{"formula": "hydrogen interstitial near the heterointerface of an amorphous HfO2 film on amorphous In3GaZn2O8", "case": "depth of 1.7 Å in amorphous HfO2 from interface 1, 1 O neighbor(s) in charge state +1, 1 In and 1 Zn neighbor(s) in charge state -1", "xc": "TASK", "remark": "one site in one model; shallow levels aren't counted; its depth differs with its charge", "q(E_F = E_VBM), a-In3GaZn2O8 [e]": 1, "stable charge state at the CBM of amorphous In3GaZn2O8 [e]": -1}